{"compound": "CuClI", "space_group": "No. 11", "method": "rev-vdW-DF2", "mean distance from the Cu site to its 6 nearest neighbours [Å]": 2.620}
{"compound": "Mg2Cu3ZnS6", "space_group": "No. 10", "method": "r2SCAN", "mean distance from the Cu site to its 6 nearest neighbours [Å]": 2.528}
{"compound": "CuP2VS6", "space_group": "P2/c", "method": "r2SCAN+D3(BJ)", "remark": "not the ground state", "mean distance from the Cu site to its 6 nearest neighbours [Å]": 2.536}
{"compound": "Mg2CuHg3O6", "space_group": "No. 12", "method": "PBEsol", "mean distance from the Cu site to its 6 nearest neighbours [Å]": 2.080}